DFT results

compound  space group  theory  result
La₆CO₅  C2/m  r2SCAN  average Bader volume of La 20.9 Å^3; average Bader volume of C 18.2 Å^3; average Bader volume of O 13.8 Å^3
Ba₂NiF₆  I4/mmm  r2SCAN+U  effective mass of electrons 6.20 m_0